formula & symmetry & theory & result \\
\hline
Li2RaSiS4 & I-42m & r2SCAN & distance to the next valence band 0.22 eV \\
Ag4GeTe3 & Cc & r²SCAN+rVV10 & shear modulus 11.4 GPa; Young's modulus 31.1 GPa; Poisson ratio 0.37; density 7.16 g/cm³; hydrostatic bulk modulus 39.3 GPa; universal anisotropy index 0.56 \\